We ran r²SCAN on Mg3Ga12Al (P4/mmm, tetragonal) and found that its n(Ga 4s) per atom summed over filled states is 1.3, its barycentre of the filled part of the Ga 4s band referenced to the Fermi energy is -5.62 eV, its n(Ga 4p) per atom summed over filled states is 2.1, its barycentre of the filled part of the Ga 4p band referenced to the Fermi energy is -4.11 eV, its n(Al 3p) per atom summed over filled states is 1.8 and its barycentre of the filled part of the Al 3p band referenced to the Fermi energy is -5.09 eV. We ran r²SCAN on LaMgGe (P4/nmm) and found that its n(La 5d) per atom summed over filled states is 2.3, its barycentre of the filled part of the La 5d band referenced to the Fermi energy is -2.11 eV, its n(La 4f) per atom summed over filled states is 0.1, its barycentre of the filled part of the La 4f band referenced to the Fermi energy is -1.71 eV, its n(Ge 4s) per atom summed over filled states is 1.5 and its barycentre of the filled part of the Ge 4s band referenced to the Fermi energy is -8.81 eV. When Ta12Sn3As (Pmmm, orthorhombic) is calculated with r²SCAN, the n(As 4s) per atom summed over filled states is 1.5, the barycentre of the filled part of the As 4s band referenced to the Fermi energy is -12.31 eV, the n(As 4p) per atom summed over filled states is 3.6 and the barycentre of the filled part of the As 4p band referenced to the Fermi energy is -4.70 eV. We ran r2SCAN+rVV10 on Tl2LaNpSe4 (P2/m, monoclinic) and found that its n(Np 6d) per atom summed over filled states is 1.9, its n(Np 5f) per atom summed over filled states is 4.2, its band center ε_5f − E_VBM of occupied Np states is -0.68 eV, its n(Se 4p) per atom summed over filled states is 4.5 and its band center ε_4p − E_VBM of occupied Se states is -2.74 eV. We ran r²SCAN on Ti3P2 (Pnma, orthorhombic) and found that its n(Ti 3d) per atom summed over filled states is 3.0, its barycentre of the filled part of the Ti 3d band referenced to the Fermi energy is -2.11 eV, its n(P 3p) per atom summed over filled states is 3.9 and its barycentre of the filled part of the P 3p band referenced to the Fermi energy is -4.10 eV. We ran r²SCAN on ScHfNi (Pnma, orthorhombic) and found that its n(Sc 3d) per atom summed over filled states is 1.8, its barycentre of the filled part of the Sc 3d band referenced to the Fermi energy is -1.67 eV, its n(Hf 5d) per atom summed over filled states is 3.3, its barycentre of the filled part of the Hf 5d band referenced to the Fermi energy is -1.95 eV, its n(Ni 3d) per atom summed over filled states is 8.8 and its barycentre of the filled part of the Ni 3d band referenced to the Fermi energy is -2.44 eV. When RaMn3(PO4)3 (Imma) is calculated with r2SCAN+U, the n(Mn 3d) per atom summed over filled states is 5.1, the band center ε_3d − E_VBM of occupied Mn states is -2.91 eV, the n(P 3p) per atom summed over filled states is 1.1, the band center ε_3p − E_VBM of occupied P states is -6.17 eV, the n(O 2p) per atom summed over filled states is 5.1 and the band center ε_2p − E_VBM of occupied O states is -4.04 eV. We ran r²SCAN on Hf2Cr2Si2C (C2/m) and found that its n(C 2p) per atom summed over filled states is 3.3 and its barycentre of the filled part of the C 2p band referenced to the Fermi energy is -4.27 eV. We ran r²SCAN on LaTiIr2Al (I-4m2, tetragonal) and found that its n(La 5d) per atom summed over filled states is 2.1, its barycentre of the filled part of the La 5d band referenced to the Fermi energy is -2.86 eV, its n(La 4f) per atom summed over filled states is 0.2, its barycentre of the filled part of the La 4f band referenced to the Fermi energy is -2.32 eV, its n(Ti 3d) per atom summed over filled states is 2.8 and its barycentre of the filled part of the Ti 3d band referenced to the Fermi energy is -2.44 eV. When Ba3Pd4P4 (C2/m, monoclinic) is calculated with r²SCAN, the n(Ba 5p) per atom summed over filled states is 6.0, the barycentre of the filled part of the Ba 5p band referenced to the Fermi energy is -13.27 eV, the n(Pd 4d) per atom summed over filled states is 9.3, the barycentre of the filled part of the Pd 4d band referenced to the Fermi energy is -3.17 eV, the n(P 3p) per atom summed over filled states is 4.1 and the barycentre of the filled part of the P 3p band referenced to the Fermi energy is -3.24 eV. We ran r²SCAN on α-Dy2Si2O7 and found that its n(Dy 5d) per atom summed over filled states is 1.1, its band center ε_5d − E_VBM of occupied Dy states is -3.20 eV, its n(Si 3p) per atom summed over filled states is 0.9, its band center ε_3p − E_VBM of occupied Si states is -4.32 eV, its n(O 2p) per atom summed over filled states is 5.0 and its band center ε_2p − E_VBM of occupied O states is -2.68 eV. We ran r²SCAN on Cd5(BO3)3Cl (Cm, monoclinic) and found that its n(Cd 4d) per atom summed over filled states is 10, its band center ε_4d − E_VBM of occupied Cd states is -6.55 eV, its n(B 2p) per atom summed over filled states is 1.0, its band center ε_2p − E_VBM of occupied B states is -4.40 eV, its n(O 2p) per atom summed over filled states is 5.1 and its band center ε_2p − E_VBM of occupied O states is -2.81 eV.